Calculated properties

According to AM05, the (110) surface plane of HfCrRuAl (space group F-43m) (11.0 Å thick film) has a vacuum work function of 4.05 eV.